Q: What does DFT-HSE06 give for an O vacancy with added Cl near the interface of orthorhombic Hf0.5Zr0.5O2(100) on amorphous Al2O3 (depth in a-Al2O3 = 0.7 Å, relative to interface 1) (remark: one site in one model; a lower structure may be missing; not checked against measurements)?
A: The passivation reaction energy (negative if exothermic) exchanging atoms with Cl2 molecules (Fermi level at mid-gap of orthorhombic Hf0.5Zr0.5O2) is 0.04 eV and the passivation reaction energy (negative if exothermic) from HCl, releasing 1/2 H2 (Fermi level at mid-gap of orthorhombic Hf0.5Zr0.5O2) is 1.02 eV.

Task: estimate the ωB97M-V//ωB97X-D3(BJ) result for the gas-phase reaction Mo(cyclo[CH2CHCHCHCHCHCH])(CO)2 + Si(OH)(CH3)(OSiH3)2 → MoH(cyclo[CH2CHCHCHCHCHCH])(OSi(CH3)(OSiH3)2)(CO)2 (second reactant: a molecular model of a silanol beside a methyl; surface modeled: a low-k organosilicate).
Answer: Eckart tunneling factor at the highest transition state (100 °C) 1, Eckart tunneling factor at the highest transition state (200 °C) 1, Eckart tunneling factor at the highest transition state (300 °C) 1 and Eckart tunneling factor at the highest transition state (400 °C) 1

Task: estimate the r2SCAN-D4//ωB97X-D3(BJ) result for the gas-phase dissociative electron attachment e⁻ + Si(OMe)3(acac) → Si(OMe)3⁻ + acac (acac: acetylacetonato) (remark: not checked against measurements).
Answer: thermochemical threshold energy at 0 K 2.98 eV

Q: What does HISS give for the Sb(Ga) defect in β-Ga2O3 (Ga site with O coordination number 6 and average bond distance 2.00 Å, supercell moment 0 μB for charge +2, 1 μB for charge +1) (remark: one charge is never the lowest (negative U); from an extrapolated curve; such values missed their lab check)?
A: The relaxation energy (charge +1, from the geometry of charge +2) is 1.33 eV and the Huang Rhys factor (charge +1, from the geometry of charge +2) is 27.

Q: What does DFT-r2SCAN give for an O atom (bonded to 1 Ga and 3 Zn at 1.87 to 2.04 Å) in amorphous Ga-Zn oxide (Ga:Zn = 1:5) (defect-free, quenched sample 7) (remark: such values missed their lab check; a learned potential made the glass; the sign means little, as η is near 1)?
A: The quadrupole coupling C_Q of ¹⁷O is -1.68 MHz and the field-gradient asymmetry η is 0.94.

Task: estimate the DFT-PBEsol result for the band of the C-H stretch of CH3 bonded to C (the lower in wavenumber of 2 such; one mode per cell) at the reacting site after the step ZnEt2 → ZnEt* + Et* on bare Mo(110) surface (A_cell = 1.1 nm²) (remark: the product may have lower forms).
Answer: mean length of the stretching bonds 1.183 Å

Q: What does DFT-r2SCAN give for Os migration by the vacancy mechanism in OsAl in Pm-3m (self-diffusion)?
A: The relaxation volume (in the lowest state) is -1.9 Å³ and the relaxation volume (at the transition state) is 2.0 Å³.

Q: What does r2SCAN+rVV10 give for one triplet O2 molecule in Zr2Al2O7 in non-crystalline form (at one cell's bottleneck, in a ring of 3 Al, 3 Zr and 6 O atoms, centred 0.66 Å from the nearest atom of the undisturbed glass, closest contact O to Zr 2.18 Å) (remark: a learned potential made the glass; bonds of the glass change; the search can miss sites where the gas takes an electron or reacts; for the intact gas, which may also react with the glass)?
A: The length of the hop over the barrier is 1.8 Å, the largest net move of an atom of the glass in the hop over the barrier is 0.6 Å, the barrier of that single hop from its shallower side (at coarser settings) is 0.53 eV and the barrier of that single hop from its deeper side (at coarser settings) is 0.53 eV.

Task: estimate the PBEsol on r2SCAN geometries result for the Hf(Ti) defect in Ti2AlN in No. 194 (remark: not checked against measurements).
Answer: solution energy (against bulk Hf and bulk Ti) 0.49 eV

Q: What does DD-PBE0 on r2SCAN geometries give for amorphous Si3N4 with one added Mn atom (charge +2, Fermi level at the gap centre, ⟨lowest-energy site⟩ averaged over the simulation cells) (remark: not checked against measurements; a learned potential made the glass; the guest binds to a flaw of the glass in some cells; the glass settled further in some cells)?
A: The solution energy (against a free Mn atom) is -2.48 eV.

Task: estimate the r2SCAN+rVV10 result for La,Y-codoped polar orthorhombic (Pca2_1) Hf0.5Zr0.5O2 with La on 6.25% and Y on 6.25% of the cation sites and compensating vacancies on 3.12% of the O sites (cell and ions relaxed to zero stress, single Hf14Zr14La2Y2O62 SQS cell, single-domain state, 1 along the long axis, 3 along P measured from the fluorite phase).
Answer: clamped-ion piezoelectric constant e33 0.49 C/m², internal-strain part of the piezoelectric constant e33 -1.48 C/m² and clamped-ion elastic constant C33 414 GPa

Task: estimate the DFT-r2SCAN result for a V(In)-Si(In) pair in bixbyite In2O3 in No. 206 (charge -2, C1 symmetry, local vibrational mode: the 2nd highest of 4).
Answer: share of the mode's kinetic energy (on an O 1.68 Å from the defect's Si, the higher in share of 2 such) 0.47, share of the mode's kinetic energy (on an O 1.68 Å from the defect's Si, the lower in share of 2 such) 0.29, share of the mode's kinetic energy (on the defect's Si) 0.15 and share of the mode's kinetic energy (on an O 1.63 Å from the defect's Si) 0.06

Q: What does HSEsol give for a V(O)-Zr(Y) pair in cubic Y2O3 in No. 206 (ground-state configuration in each charge state) (remark: not checked against measurements)?
A: The relaxation volume (charge +1, Fermi level at the valence band top) is -5.4 Å³, the relaxation volume (charge +1, Fermi level at the conduction band bottom) is -1.0 Å³, the slope of the formation energy with tensile biaxial strain in the (001) plane (charge +1, Fermi level at the valence band top, minimum over orientations) is 50 meV/%, the slope of the formation energy with tensile biaxial strain in the (001) plane (charge +1, Fermi level at the valence band top, maximum over orientations) is 57 meV/%, the slope of the formation energy with tensile strain under uniaxial stress along [110] (charge +1, Fermi level at the valence band top, minimum over orientations) is 2 meV/% and the slope of the formation energy with tensile strain under uniaxial stress along [110] (charge +1, Fermi level at the valence band top, maximum over orientations) is 38 meV/%.

Task: estimate the harmonic transition-state theory on RPBE//rev-vdW-DF2 result for the surface dissociation step C2H4(ad) → 2 CH2(ad) on rhodium(100).
Answer: log10 of the forward rate constant in s⁻¹ (200 °C) -0.3, log10 of the forward rate constant in s⁻¹ (300 °C) 1.9, log10 of the forward rate constant in s⁻¹ (400 °C) 3.5, log10 of the backward rate constant in s⁻¹ (300 °C, per site at unit coverages) 4.2 and log10 of the reaction probability per collision from the gas (300 °C) -8.7

Task: estimate the LDA on r2SCAN+rVV10 geometries result for a ferroelectric Pca2_1 Hf0.5Zr0.5O2(001) film sandwiched between O-terminated IrO2(100) electrodes under short-circuit conditions (8 cation planes thick, ordered alloy, rutile IrO2 strained to fit the film, abrupt single-domain model, polarization counted from cubic fluorite, with 1/2 O added for each outermost cation at its top interface, polarized toward the top interface) (remark: not checked against measurements; an electrode reconstructed; the reference film became distorted at an interface).
Answer: shift of the top interface's electron barrier from the stoichiometric interface's 2.45 eV

Q: What does PBEsol at r2SCAN's lattice give for a H(i)-Si(Ga) pair in zinc-blende GaP (charge 0, C3v symmetry, local vibrational mode: the highest of 4, mainly a stretch of Si-H)?
A: The harmonic wavenumber (64-site cell, one k-point) is 1718 cm-1.

Task: estimate the DFT-r2SCAN result for a Ga atom (bonded to 4 O; 2.92 Å from the defect) at an O vacancy (charge +2; the missing O was bonded to 1 In and 2 Ga; nearest metals In at 2.2 Å, Ga at 2.4 Å, Ga at 2.8 Å, Ga at 2.9 Å and Zn at 3.0 Å) in In-Ga-Zn oxide (amorphous, 1:3:2 metal atomic ratio) (remark: such values missed their lab check; a learned potential made the glass; the sign means little, as η is near 1).
Answer: quadrupole coupling C_Q of ⁷¹Ga 19.3 MHz and field-gradient asymmetry η 0.96

Task: estimate the HSE06 on r2SCAN geometries result for a Ga atom (bonded to 4 O at 1.82 to 1.89 Å) in amorphous Ga-Zn oxide (Ga:Zn = 1:1) (defect-free, quenched sample 5) (remark: such values missed their lab check; a learned potential made the glass).
Answer: quadrupole coupling C_Q of ⁷¹Ga 14.9 MHz

Q: What does DFT-r2SCAN give for vanadium (V, which isn't a vacancy) on Si's site in Si2N2O in Cmc21 (net spin 1 μB at charge 0 and 2 μB at charge -1) (remark: such values missed their lab check)?
A: The relaxation energy (charge 0, from the geometry of charge -1) is 0.86 eV, the Huang Rhys factor (charge 0, from the geometry of charge -1) is 14, the effective phonon energy (charge 0, along the 0/-1 configuration coordinate) is 52 meV, the relaxation energy (charge -1, from the geometry of charge 0) is 0.87 eV, the Huang Rhys factor (charge -1, from the geometry of charge 0) is 14 and the effective phonon energy (charge -1, along the 0/-1 configuration coordinate) is 51 meV.

Task: estimate the DFT-r2SCAN result for an O atom (bonded to 2 In and 2 Zn at 1.98 to 2.35 Å) in amorphous In-Ga-Zn oxide (In:Ga:Zn = 3:2:1) (defect-free, quenched sample 3) (remark: such values missed their lab check; a learned potential made the glass).
Answer: quadrupole coupling C_Q of ¹⁷O -2.59 MHz and field-gradient asymmetry η 0.61

Task: estimate the r2SCAN+rVV10 result for an isolated slab with 8 metal-atom layers built from bulk P21/c Hf0.5Zr0.5O2 in the (110) orientation (Hf planes alternating with Zr planes, each surface with 1 excess O bound as peroxo species per 38 Å² cell) (remark: not checked against measurements).
Answer: spacing between cation layers 1 and 2 (counted from the face with the higher vacuum level) 1.234 Å, spacing between cation layers 2 and 3 (counted from the face with the higher vacuum level) 2.266 Å, spacing between cation layers 3 and 4 (counted from the face with the higher vacuum level) 1.445 Å, spacing between cation layers 4 and 5 (counted from the face with the higher vacuum level) 2.165 Å, spacing between cation layers 5 and 6 (counted from the face with the higher vacuum level) 1.445 Å and spacing between cation layers 6 and 7 (counted from the face with the higher vacuum level) 2.262 Å

Task: estimate the r2SCAN+rVV10 result for lithium and phosphorus co-doped zinc blende GaN, 8.33 at.% Li and 8.33 at.% P on the cation sublattice (fully relaxed Ga40Li4P4N48 supercell, one special quasi-random structure) (remark: not checked against measurements).
Answer: energy relative to the wurtzite phase -62.1 meV per formula unit

Q: What does HSE06 on r2SCAN geometries give for an O atom (bonded to 2 Ga and 1 Zn; 2.73 Å from the defect) at an O vacancy (charge 0; the missing O was bonded to 1 In and 2 Ga; nearest metals Ga at 1.7 Å, Ga at 1.8 Å, In at 2.6 Å, In at 3.2 Å and Zn at 3.5 Å) in In-Ga-Zn oxide (amorphous, 2:3:1 metal atomic ratio) (remark: such values missed their lab check; a learned potential made the glass)?
A: The quadrupole coupling C_Q of ¹⁷O is 5.53 MHz.

Task: estimate the harmonic transition-state theory on optB88-vdW//rev-vdW-DF2 result for the reaction Mo(N(CH3)2)4* → Mo(N(CH3)2)3* + N(CH3)2* on Si-terminated tetragonal MoSi2(112) (remark: the same calculation in rev-vdW-DF2 missed its lab check on barriers; the barrier may be far too high, as the path may not begin at the reactant's lowest pose; no saddle, as the path falls straight to the products; further bonds break past the saddle).
Answer: log10 of the forward rate constant in s⁻¹ (200 °C) 9.7, log10 of the forward rate constant in s⁻¹ (300 °C) 10.2, log10 of the forward rate constant in s⁻¹ (400 °C) 10.6 and log10 of the backward rate constant in s⁻¹ (300 °C, per site at unit coverages) -11.8

Task: estimate the one-shot HSE06 on r2SCAN+rVV10 orbitals and geometries result for an isolated slab with 6 metal-atom layers built from bulk P21/c ZrO2 in the (-111) orientation (with 2 H2O taken up on each face, doped with 1 Ti for Zr per 44 Å² cell, dopants in the middle layers) (remark: not checked against measurements; sensitive to the arrangement of H; the k-mesh can miss a band edge).
Answer: ionisation energy (face with the higher vacuum level) 7.34 eV, ionisation energy (face with the lower vacuum level) 7.27 eV, electron affinity (face with the higher vacuum level) 2.22 eV, electron affinity (face with the lower vacuum level) 2.15 eV and calculated band gap (counting any surface states) 5.1 eV

Q: What does LAK on r2SCAN geometries give for an O atom (bonded to 3 In and 1 Zn; 2.75 Å from the defect) at interstitial H (charge -1; as H on metal; nearest metals In at 1.9 Å, In at 2.0 Å, In at 2.8 Å, Zn at 3.0 Å and In at 3.2 Å) in indium zinc oxide (amorphous, 5 In per 1 Zn) (remark: such values missed their lab check; a learned potential made the glass; usually not the lowest form at this charge; includes a lasting rearrangement of the glass)?
A: The quadrupole coupling C_Q of ¹⁷O is 2.19 MHz.

Task: estimate the r2SCAN+rVV10 result for ZrSSe (S/Zr/Se, bottom to top) atop monolayer HfSe2, AbC BaC stacking (stacking sequence read from the bottom up, capital letters denote anions, lattice-matched by strain) (remark: not checked against measurements).
Answer: valence band maximum relative to the vacuum above (at Γ) -5.996 eV, share of the valence band maximum on layer 1 from the bottom 99 %, share of the valence band maximum on layer 2 from the bottom 1 %, conduction band minimum relative to the vacuum above (at M) -5.204 eV, share of the conduction band minimum on layer 1 from the bottom 1 % and share of the conduction band minimum on layer 2 from the bottom 99 %

Task: estimate the DFT-HSE06 result for a P(C)-B(C) pair in 4H-SiC in No. 186 (4H polytype, charge +1, spin 1/2, on the quasi-cubic site of C and the quasi-cubic site of C, about C1 symmetry, nucleus: B with 4 Si at 1.93 to 2.01 Å, part of the defect and with the most spin) (remark: in a test radical the isotropic part was over 25% off the all-electron value).
Answer: principal ¹¹B hyperfine value (smallest in size) -10.4 MHz, principal ¹¹B hyperfine value (middle in size) -11.6 MHz, principal ¹¹B hyperfine value (largest in size) 58.7 MHz and core-polarization part of the isotropic ¹¹B hyperfine coupling -30.6 MHz

Task: estimate the DFT-r2SCAN result for As on N's site next to B on Ga's site in wurtzite GaN in P63mc (net spin 0 μB at charge +2 and 1 μB at charge +1) (remark: one charge would lose its carrier to a band; from an extrapolated curve; such barriers missed their lab check, and real ones can be far lower).
Answer: classical capture barrier from the configuration-coordinate curves (electron capture at charge +2) 0.12 eV

Q: What does PBE0-D3(BJ)/SMD//B3LYP-D4 give for the aqueous cleavage of the Si-C bond of Si(OH)2-CH2 in the ring Si(OH)2CH2(SiH2CH2)2 (a cluster model of SiC or SiCO) by HF2⁻ (3 extra explicit H2O, [etchant] = 1 M, associative pathway) (remark: this method missed its lab check; the change with temperature is unreliable)?
A: The log10 of the Eyring rate per bond in s⁻¹ (80 °C, 1 mol/L of etchant) is -11.5.

Task: estimate the DFT-r2SCAN result for C solute at the Σ13 (431)/[-111] symmetrical tilt grain boundary of bcc W (area per solute atom of 1.02 nm²) (remark: not checked against measurements).
Answer: free-surface segregation energy from an interstitial site in bulk W (negative if bound) (solute at its most stable site on either fracture surface) -2.39 eV

Task: estimate the r2SCAN on r2SCAN+rVV10 geometries result for intact adsorbed Mo(CO)6 on pristine Pt(111) (surface coverage 0.94 nm⁻²) (remark: at best metastable, as a reacted form is lower).
Answer: work function with the adsorbate 5.72 eV